Ni2S (nickel sulfide) (Cmcm), on the lattice of Ni2Se
functional: r2SCAN+rVV10
mean distance to the nearest neighbour: 2.159 Å
mean distance from the S site to its 4 nearest neighbours: 2.162 Å

intermetallic CuAuSn (F-43m)
functional: GGA-PBEsol
resistivity times mean free path, ρλ (mean over directions): 9.025 10⁻¹⁶ Ω m²